Crystal & Space group & Method & Incompressibility [GPa] \\
\hline
Al₂AgLiTeSe₃ & Cm & DFT-PBEsol & 46 \\
AlCsC₂S₆ & R-3 & SevenNet-0 (machine-learned potential) & 23 \\